Computed values

| Compound | Space group | Functional | Remark | Mean atomic volume [Å3/atom] |
|---|---|---|---|---|
| In₂GaP₂As | Cm | PET-OMAD-S+D3(BJ) (machine-learned potential) | - | 23.7 |
| CsK₂Cr₃Te₆ | C2/m | DFT (PBEsol) | - | 29.4 |
| ScCoPt₂ | P4/mmm | r2SCAN meta-GGA | - | 15.0 |
| Ti4Rh4As3P | P-43m | vdW-DF3-opt2 | - | 16.5 |
| Li₂TlAsSe₂S₂ | Fmm2 | MS-PBEl | doubtful: it relaxed to a cell whose proportions differ from the given one's by over 8% | 25.2 |
| CoMg4 | Pm-3m | HSE06 hybrid DFT | - | 21.7 |
| Ga₂TeSe₄ | I4/m | DFT (PBEsol) | - | 25.2 |
| Ca2Cu | Pnma | DFT (PBEsol) | - | 29.2 |